Computed values

compound & symmetry & system & functional & remark & result \\
\hline
tetragonal B₃Fe₅ & I4/mcm & - & r2SCAN & - & net magnetic moment μ 1.45 μB/atom \\
Cr2ZrTaO8 & Cmmm & - & r2SCAN+U & - & computed E_gap 0.00 eV \\
rhombohedral ordered Na₀.₅Li₀.₅CdF₃ & R3 & - & r2SCAN & - & CBM effective mass 0.53 mₑ \\
triclinic C₁₆H₁₅Cl₂NO₂S & P-1 & - & r2SCAN+rVV10 & - & density of states effective mass for electrons 6.0 mₑ; effective density of states for electrons at T = 300 K 3.7e+20 cm^-3; energy difference between the first and second conduction bands 0.00 eV; valence band DOS mass 16 mₑ; effective valence band density of states (300 K) 1.6e+21 cm^-3; splitting of the top two valence bands 0.00 eV \\
orthorhombic AlGe₅La₁₂ & Immm & - & r2SCAN & - & average Bader charge of La 0.85 e; average Bader charge of Al -2.04 e; average Bader charge of Ge -1.62 e \\
monoclinic C₁₆H₁₀ & P2₁/c & - & r2SCAN+rVV10 & - & splitting of the top two valence bands 0.00 eV \\
tetragonal O₆PtRhSn & P4₂nm & 119Sn nuclear gamma resonance (NGR) spectrum & r2SCAN & - & isomer shift (IS) at the Sn site relative to CaSnO₃ or SnO₂ 0.20 mm/s; quadrupolar splitting for Sn -0.67 mm/s; tin electric field gradient (Vzz) 7.87 ×10²¹ V/m²; Sn quadrupolar asymmetry parameter ηQ 0.37 \\
PuNi & Cmcm & - & r2SCAN & - & electronic density of states at the Fermi level N(EF) 1.56 per eV per atom \\
monoclinic KSbTe₃Zn & P2₁/m & - & r2SCAN+rVV10 & - & antimony 5p occupation number per atom 2.7; tellurium 5s occupation number per atom 1.9; VBM-referenced center of mass of the occupied Te 5s partial DOS -10.73 eV; tellurium 5p occupation number per atom 4.7; VBM-referenced center of mass of the occupied Te 5p partial DOS -2.10 eV \\
monoclinic Al₅HfZn₂ & C2/m & - & r2SCAN & - & E_f -0.15 eV atom⁻¹ \\
tetragonal CaLaPtSr₂ & P4/mmm & - & r2SCAN & - & density of states at the Fermi energy including spin-orbit interaction 0.67 per eV per atom \\
GaAlVF6 & P312 & - & r2SCAN+U & - & net magnetic moment μ 0.33 μB/atom \\
orthorhombic Ag₃Ba₂Ge & Pmm2 & - & r2SCAN & - & plasma energy ħω_p 2.78 eV; rms electron group velocity at EF 3.48 ×10⁵ m/s; ρ0λ product 25.2 ×10⁻¹⁶ Ω m²; lowest Drude plasma frequency 2.28 eV; maximum plasma energy ħω_p 3.37 eV; ρλ along the most favorable axis 19.2 ×10⁻¹⁶ Ω m² \\
ZrMn3Pt12 & P4/mmm & - & r2SCAN & - & density of states at the Fermi energy including spin-orbit interaction 0.69 per eV per atom; binding energy per atom relative to free atoms (SOC included) 5.46 eV atom⁻¹ \\
ZnGaSn & I4mm & - & r2SCAN & - & absorption cross section per particle volume (C_abs/V) for a small sphere immersed in water, 400 to 700 nm 2.7 μm²/μm³; absorption cross section per particle volume (C_abs/V) for a small sphere immersed in water, 700 to 1350 nm 0.81 μm²/μm³ \\
Ba3SrN2F2 & Cm & - & r2SCAN & - & conduction-band effective mass along b 0.55 mₑ; me* at 19° from a 0.56 mₑ; me* (19° from c*) 0.81 mₑ \\
monoclinic LaNpS₄Tl₂ & P2/m & - & r2SCAN+rVV10 shifted to the HSE06 gap & - & computed E_onset − Eg 0.29 eV; energy at which direct absorption first reaches 10 per micrometre 2.58 eV; 589 nm absorption coefficient due to k-conserving transitions 0.071 per μm; theoretical maximum power conversion efficiency of a 0.5 μm thick solar cell from direct absorption 14.8 % \\
tetragonal As₄Au₃MgSr₂ & P-4m2 & - & r2SCAN & - & strontium electric field gradient (Vzz) 1.79 ×10²¹ V/m²; Sr quadrupolar asymmetry parameter ηQ 0.07; absolute value of eQV_zz/h at the strontium nucleus 13.2 MHz; highest Sr NQR frequency 2.19 MHz; magnesium electric field gradient (Vzz) -0.35 ×10²¹ V/m²; Mg quadrupolar asymmetry parameter ηQ 0.00 \\
Mg2Co5ZnB2 & P4/mbm & - & r2SCAN & - & Co 3d projected DOS at the Fermi level (states/eV per Co atom) 0.60; Zn 3d projected DOS at the Fermi level (states/eV per Zn atom) 0.015; B 2p projected DOS at the Fermi level (states/eV per B atom) 0.13 \\
Mg2Pd5Pt4 & P-1 & - & r2SCAN & - & magnesium electric field gradient (Vzz) -0.69 ×10²¹ V/m²; Mg quadrupolar asymmetry parameter ηQ 0.62; absolute value of eQV_zz/h at the magnesium nucleus 3.32 MHz; highest Mg NQR frequency 0.935 MHz \\
CH4NaO7P2Sm & P21/c & - & r2SCAN+rVV10 & - & modulus of rigidity (G) 38.5 GPa; elastic modulus (E) 96.1 GPa; lateral contraction ratio ν 0.25; calculated density 3.65 g/cm3; bulk modulus (K) 61.0 GPa; universal elastic anisotropy index 0.39 \\
Y4PtAg3 & Pmm2 & - & r2SCAN & - & density of states at the Fermi energy including spin-orbit interaction 0.68 per eV per atom \\
monoclinic KRb₂Te₄U & P2/m & - & r2SCAN+rVV10 & - & splitting between the top valence band and the next same-spin band 0.21 eV \\
triclinic C₁₁H₁₃ClN₂O & P-1 & - & r2SCAN+rVV10 & - & nitrogen 2p occupation number per atom 3.0; VBM-referenced center of mass of the occupied N 2p partial DOS -5.87 eV; chlorine 3p occupation number per atom 5.7; VBM-referenced center of mass of the occupied Cl 3p partial DOS -1.06 eV \\
triclinic Ag₂Cl₈KMn & P-1 & - & r2SCAN+U+rVV10 & - & chlorine 3p occupation number per atom 5.5; VBM-referenced center of mass of the occupied Cl 3p partial DOS -2.34 eV \\
monoclinic Au₃Ga₂La & C2/m & - & r2SCAN & - & density of states at the Fermi energy including spin-orbit interaction 0.48 per eV per atom \\
rhombohedral CHf₂ & R-3m & - & r2SCAN & - & R(450 nm) 36 %; R(550 nm) 43 %; R(633 nm) 52 %; R(650 nm) 52 % \\
ScPt2Zn & Pmmn & - & r2SCAN & - & density of states at the Fermi energy including spin-orbit interaction 0.36 per eV per atom; binding energy per atom relative to free atoms (SOC included) 4.94 eV atom⁻¹ \\
triclinic Br₂NiS₆ & P-1 & - & r2SCAN+rVV10 shifted to the HSE06 gap & - & computed E_onset − Eg 0.16 eV; energy at which direct absorption first reaches 10 per micrometre 3.23 eV; 589 nm absorption coefficient due to k-conserving transitions 0.00 per μm; theoretical maximum power conversion efficiency of a 0.5 μm thick solar cell from direct absorption 13.4 % \\
tetragonal AgBaSr & I4mm & - & r2SCAN & - & absorptive part of the interband relative permittivity at 3 eV 4.2; absorptive part of the interband relative permittivity at 5 eV 3.1 \\
trigonal F₉NiTl₃Zn₂ & P-3m1 & - & r2SCAN+U & - & net magnetic moment μ 0.00 μB/atom \\
orthorhombic Ca₃Cu₄O₁₁Ra₂Tl & Pmm2 & - & r2SCAN & One compound that might be among its lowest competing phases, Tl7Ra8Ca8Cu12O39 (structure by analogy, space group I4/mmm, with 74 atoms in its primitive cell), went uncalculated, so the energy above the hull may be too low & convex hull distance ΔE_hull 30 meV per atom \\